MS2 gives GaBP2 (P3m1) (remark: doubtful: it includes the strain energy of another functional's geometry) an energy of formation of -0.2 eV/atom.